Calculated properties

| formula | space group | case | functional | remark | result | experiment |
|---|---|---|---|---|---|---|
| K₂SrSnTe₄ | No. 121 | under uniaxial strain of +0.75% in the [100] direction | PBEsol | - | total energy per atom referenced to zero strain 0.176 meV per atom; uniaxial tensile stress (negative in compression) 0.213 GPa | - |
| VP₂ | No. 191 | - | AM05 | - | D(E) averaged from about 0.2 eV below to about 0.2 eV above EF 0.835 states/eV per atom; ⟨vF⟩ 4.764 10⁵ m/s | - |
| Co₅Al₄Sn | No. 123 | - | r²SCAN | - | cell volume per atom 12.0 Å³ per atom | - |
| MgCaPt2Al2 | P-3m1 | - | LDA | - | cell volume per atom 18.0 Å³ per atom | - |
| Ru₂PdAl₃ | No. 65 | - | LDA | - | calculated Eg 0.00 eV | - |
| Ag₃NbS₂TeSe | No. 8 | - | PBEsol | - | cell volume per atom 27.5 Å³ per atom | - |
| Sc₄CN | No. 10 | - | r²SCAN | - | formation energy per atom -1.01 eV/atom | - |
| Mg₂LiAg | No. 225 | - | HSE06 | - | calculated Eg 0.00 eV | - |
| ZrTaB₄ | No. 71 | - | PET-MAD-S 1.6 (machine-learned potential) | - | polycrystalline shear modulus in the Voigt-Reuss-Hill approximation 206.2 GPa; Young's modulus (Voigt–Reuss–Hill average) 468.1 GPa; Poisson's ratio from the Hill-averaged bulk and shear moduli 0.135; polycrystalline longitudinal sound velocity 7.348 km/s; speed of sound (shear waves, polycrystal) 4.774 km/s; θD from elastic constants 732.2 K | - |
| Cd₄SnSe₅ | No. 139 | - | r²SCAN | - | lattice parameter a 4.066 angstrom; cell length c 28.74 angstrom; crystallographic density Dx 6.734 g/cm³; average nearest-neighbor distance ⟨dNN⟩ 2.831 angstrom | - |
| In4AlP4As | Imm2 | - | PET-OMAD-S (machine-learned potential) | - | θD from elastic constants 294.9 K | - |
| ZrTiMoCu | No. 216 | - | RPA@r2SCAN | - | formation energy per atom -0.03 eV/atom | - |
| Ba₄SSe₃ | No. 166 | - | SevenNet-l3i5 (machine-learned potential) | - | polycrystalline shear modulus in the Voigt-Reuss-Hill approximation 17.64 GPa; Young's modulus (Voigt–Reuss–Hill average) 45.26 GPa; C11 57.20 GPa; C12 21.97 GPa; C13 25.61 GPa; C33 52.50 GPa | - |
| WTaTe₄ | No. 160 | - | r²SCAN | - | D(E) averaged from about 0.2 eV below to about 0.2 eV above EF 0.473 states/eV per atom | - |
| In₃Ga₂AsP₄ | No. 44 | - | PET-MAD-S 1.6 (machine-learned potential) | - | lowest ω_opt(Γ) (< 0 if imaginary) 48.95 cm-1; mean phonon thermal conductivity κph at a temperature of 300 K 20.40 W/mK; average κL at 300 K (isotopically pure) 20.64 W/mK | - |
| SnCdTe₂ | No. 156 | - | rVV10 | - | lowest ω_opt(Γ) (< 0 if imaginary) 10.68 cm-1 | - |
| Mg₂SnPbPAs₃ | No. 1 | - | MGGAC | doubtful | CBM effective mass 0.15 mₑ | - |
| HgCN₂ | No. 14 | (010) biaxial strain, ε∥ = +3%, ε⊥ = 0 | CAM-B3LYP | - | calculated lowest direct bandgap 6.470 eV | - |
| Ga3AlPBi3 | Amm2 | - | r²SCAN | - | lowest ω_opt(Γ) (< 0 if imaginary) 30.48 cm-1 | - |
| ZrAl₂Ga | No. 123 | - | r²SCAN | - | crystallographic density Dx 5.265 g/cm³; average nearest-neighbor distance ⟨dNN⟩ 2.882 angstrom; lattice parameter a 4.076 angstrom; cell length c 4.080 angstrom; average nearest-neighbor distance at the 12-coordinate Al site 2.883 angstrom | - |
| RuRh₄Ga₅ | No. 123 | - | PBEsol | without LO-TO splitting | ω_max(Γ) 252 cm-1 | - |
| CaAg₂GeS₄ | No. 23 | under uniaxial strain of +0.75% in the [100] direction | r²SCAN | - | cell volume per atom 21.9 Å³ per atom | - |
| Ga2Al4P5As | P3m1 | - | r²SCAN | - | lattice parameter a 3.892 angstrom; cell length c 19.06 angstrom; crystallographic density Dx 3.168 g/cm³; average nearest-neighbor distance ⟨dNN⟩ 2.375 angstrom | - |
| CdPb₃Se₂STe | No. 8 | same cell size and shape as CdHg₃Se₂STe | HSE06 | - | calculated Eg 1.15 eV | - |
| Ga2B2AsBi3 | C2 | - | LAK | doubtful: it includes the strain energy of another functional's geometry | E_mix (ref. Ga₄AsBi₃ and B₄AsBi₃, both I4̄2m) 76.03 meV per atom | - |
| Hg₄CdS₅ | No. 119 | - | LDA | - | calculated Eg 0.00 eV | - |
| Co₃PtN | No. 221 | - | LDA (VWN) | - | D(E) averaged from about 0.2 eV below to about 0.2 eV above EF 1.099 states/eV per atom; DOS spin polarization near EF -62.60 %; largest atomic spin magnetic moment 1.471 Bohr magnetons | - |
| TbOF | No. 129 | - | r²SCAN | - | cell volume per atom 11.9 Å³ per atom | - |
| Zn3Sc2O6 | R3m | - | PET-OMat-S (machine-learned potential) | - | B0 141 GPa | - |
| stannite-type Cu₂ZnSiTe₄ | - | under uniaxial strain of -1.5% in the [110] direction | r²SCAN | without LO-TO splitting | ω_max(Γ) 351 cm-1 | - |
| SnO₂ | No. 137 | - | LC-ωPBE | - | calculated Eg 8.54 eV | SnO2 (P42/mnm): band gap = 3.5 eV (approximate) |
| CsAlS₂ | No. 15 | under uniaxial strain of +1.6% in the [010] direction | sX-LDA | - | calculated Eg 3.80 eV | - |